Calculated properties

* LaCuOS (lanthanum copper oxysulfide) [P4/nmm], mobile holes (h⁺): r2SCAN+SOC highest power factor normalised by the relaxation time at 300 K 12 ×10¹⁰ W/(m K² s), highest power factor normalised by the relaxation time at 600 K 24 ×10¹⁰ W/(m K² s), highest power factor normalised by the relaxation time at 900 K 34 ×10¹⁰ W/(m K² s)